Ca2RhF8 (C2/m) was studied in r2SCAN and HSE06, where its highest polar longitudinal frequency equals 716 cm-1.